First-principles data

Compound & Symmetry & Case & Theory & Remark & Result \\
\hline
gaseous AlMeI & - & name: iodo(methyl)aluminium & ωB97X-D3(BJ) & - & Al–C interatomic distance 1.963 angstrom; Al–I interatomic distance 2.480 angstrom; C–Al–I valence angle 116 degrees \\
GaAs (F-43m) with Be replacing 3.12% of the Ga atoms (6.9×10²⁰ cm⁻³) & - & periodic array of neutral dopants, at the undoped r2SCAN lattice, no spin-orbit coupling & DFT-r2SCAN & not checked against measurements & E$_{V}$ − E$_{F}$ (undoped host with the same number of holes in jellium) 0.224 eV \\
hydroxylated monoclinic ZrO$_{2}$($\bar{1}$11) with 4.5 bridging OH nm⁻² & - & reaction [C4H9S]* + MoO2Cl2 → Cl* + [C4H9S]MoO2Cl at a full inhibitor layer of butanethiol (bound by BuSH + OH* → C4H9S* + H2O; 3.0 per nm²), less one molecule per cell,, 1.33 nm² cell & rev-vdW-DF2//r2SCAN+rVV10 & not checked against measurements & ΔE$_{r}$ for non-interacting reactants going to non-interacting products 0.09 eV \\
distorted cubic TaN(100) without adsorbates & - & surface Ta atom (bonded to 5 N, and to C of the adsorbate; 0.3 Å below the adsorbate-free surface's top heavy atom; one of 2 alike) beside intact adsorbed Mo(CO)6, coverage 0.65 per nm² & PBEsol ΔSCF on r2SCAN+rVV10 geometries & its lab check passed, but had no case like this; the thin slab distorts; the surface is metastable, as it has a lower form; the slab is probably too thin, so it may be 0.4 eV off & Ta 4f7/2 chemical shift referenced to the substrate's own Ta 4f7/2 line -0.55 eV \\
elementary step CHC* → CH* + C* on CoSi$_{2}$(111) with Si termination & - & - & r2SCAN+rVV10//rev-vdW-DF2 & not checked against measurements; the surface itself rearranges & energy change of the surface reaction, each species adsorbed on its own 1.45 eV \\
a-Si$_{3}$N$_{4}$ with 4.3 NH$_{2}$/nm² and 4.3 NH/nm² & - & reaction MoO2Br2 → MoO2Br2* (in which the surface's Si-N bond parts) at a full inhibitor layer of acetic acid (bound by AcOH + NH2* → C2H3O2* + NH3; 4.3 per nm²), 1.16 nm² cell, gas at 10 Pa & transition-state theory on r2SCAN+rVV10 & not checked against measurements; its edge-sharing tetrahedra may be unusually reactive; one patch of a glass that a learned potential made; the product can fall back, so it assumes a further step that takes 1 s; the slab has a lower form; with estimated vibrations & log10 of the site-normalized net reaction rate in s⁻¹ at 250 °C, with competing channels neglected -2.8; log10 of the site-normalized net reaction rate in s⁻¹ at 400 °C, with competing channels neglected -5.2; log10 of the site-normalized net reaction rate in s⁻¹ at 550 °C, with competing channels neglected -6.7 \\
H-covered 4H-SiC(000-1) with bilayer steps & - & reaction NH3(g) + H* → NH2* + H2(g) (exchange with a surface group; the two bonds swap partners) at a surface Si atom at a step's edge, 2.62 nm² cell & HSE06-D3(BJ)//r2SCAN+rVV10 & not checked against measurements & E$_{ads}$ of the unreacted molecule (negative = bound) -0.24 eV; energy change on going from the separated reactants to the separated products -0.30 eV; reaction energy ΔE, separated reactants → adsorbed products (before desorption) -0.38 eV; desorption energy E$_{des}$ (gaseous product) 0.08 eV \\
gaseous SiEt(NMe2) & - & name: (dimethylamido)(ethyl)silicon & ωB97M-V//ωB97X-D3(BJ) & - & energy of the relaxed cation relative to the cation at the neutral geometry -0.40 eV \\
Mg3CdTe4 & P-43m & Mn on Cd's site, an ordered alloy, with the pure elements as reservoirs & rev-vdW-DF2 with HSE06 band edges & not checked against measurements & formation energy ΔE$_{f}$ with the Fermi level at the center of the bandgap 0.57 eV; q minimizing the formation energy E$_{f}$(q) at E$_{F}$ = E$_{g}$/2 above the VBM 0.00 e \\
In-Ga-Zn oxide (amorphous, 1:4:1 metal atomic ratio) & - & O atom (bonded to 3 Ga at 1.83 to 2.16 Å), defect-free, quenched sample 1 & LAK on r2SCAN geometries & such values missed their lab check; a learned potential made the glass & NQCC C_Q for ¹⁷O -4.29 MHz \\
amorphous In-Ga mixed oxide with a molar In-to-Ga ratio of 3:1 & - & O atom (bonded to 4 In; 2.77 Å from the defect) at interstitial H (charge -1; as a hydroxyl; nearest metals In at 2.5 Å, In at 2.5 Å, In at 2.8 Å, In at 3.0 Å and In at 3.1 Å) & DFT-r2SCAN & such values missed their lab check; a learned potential made the glass; it may ionize in a larger cell; metals trap two of the electrons, and in HSE06 such forms are almost never as stable as charge +1; includes a lasting rearrangement of the glass & NQCC C_Q for ¹⁷O -2.29 MHz; asymmetry parameter η of the electric field gradient tensor 0.82 \\
SiHF adsorbed on Si-terminated IrSi(011) (axes b < a < c) & - & - & rev-vdW-DF2 & - & adsorbate net charge from Bader charge analysis 0.75 e; work-function difference between the surface with and without the adsorbate, one adsorbate per 1.57 nm² 0.08 eV; harmonic ν$_{max}$ of the adsorbate 2108 cm-1 \\